Computed values

[rev-vdW-DF2] TiZrSeO5 (Pm, monoclinic): DOS near E_F (about ±0.4 eV) = 0.268 states/eV per atom, spin polarization around the Fermi energy = 23.77 %, largest single-site spin moment (m_max) = 0.106 Bohr magnetons
[r²SCAN+SOC] SrRuCuO5 (C2/c, monoclinic), V_Sr^{0} defect, 32-atom cell, from the pure elements (remark: doubtful: it includes the strain energy of another functional's geometry): defect formation energy = 8.15 eV
[HSEsol] Ni5CuAl4 (P4/mmm, tetragonal), (110)-oriented surface, 8.1 Å film (remark: doubtful: it includes the strain energy of another functional's geometry): specific surface energy = 1.94 J m⁻²
[r²SCAN+SOC] Ba8AuAg3 (R-3m), neutral Ba vacancy (next to 3 Ag), 24-atom cell: DOS near E_F (about ±0.4 eV) = 1.084 states/eV per atom
[OFR2] HfMoPt4Si6 (Pm), neutral O interstitial, 24-atom cell, from the pure elements (remark: doubtful: it includes the strain energy of another functional's geometry): defect formation energy = -1.66 eV
[DFT (r2SCAN)] CdZn5Te6 (Cm, monoclinic): mean bond length at the Zn site for 4-fold coordination = 2.657 Å
[r²SCAN+D4] Cs2BaI4 (C2/m, monoclinic), V_Ba^{0} defect, 28-atom cell, from the pure elements: defect formation energy = 7.49 eV
[optB88-vdW] Ca3Pt2In3 (P-62m, hexagonal), (10-10)-oriented surface, 12.7 Å film (remark: doubtful: it includes the strain energy of another functional's geometry): specific surface energy = 0.96 J m⁻²